Computed values

compound; method; work of separation [J/m²]; shortest distance across [Å]; interface dipole [eV]
P21/c LaTaO4(100) on Fm-3m Li2Te(110); r2SCAN+rVV10; 0.672; 1.85; -0.200